Q: What does r²SCAN+rVV10//rev-vdW-DF2 give for the dissociation of adsorbed HCOOH into adsorbed CHOH and O on CO-precovered Mo(321) (9.0 CO per nm²) (1.11 nm² cell) (remark: the same calculation in rev-vdW-DF2 missed its lab check on clean surfaces' barriers; the layer has a lower arrangement that the search missed; the barrier may be too high, as the path starts above the reactants' lowest state; the layer rearranges into a higher form than its reference, and a lower one may exist; the search may have missed a lower arrangement of the layer)?
A: The transition-state energy relative to that on the clean surface, both referenced to the gas phase is 0.95 eV.

Task: estimate the optB88-vdW//rev-vdW-DF2 result for the reaction CH3CH2I* → CH2CH2I* + H* on Ru(0001) precovered with 9.8 O per nm² (1.02 nm² cell) (remark: the same calculation in rev-vdW-DF2 missed its lab check on clean surfaces' barriers; the barrier may be too high, as the path starts above the reactants' lowest state; the clean surface's value is doubtful).
Answer: transition-state energy relative to that on the clean surface, both referenced to the gas phase 1.36 eV

Task: estimate the optB88-vdW//rev-vdW-DF2 result for the reaction CCHC* → CHC* + C* on Rh(211) precovered with 19.7 O per nm² (1.07 nm² cell) (remark: the same calculation in rev-vdW-DF2 missed its lab check on clean surfaces' barriers; the surface itself rearranges; may include a further rebuilding of the surface).
Answer: transition-state energy relative to that on the clean surface, both referenced to the gas phase 3.01 eV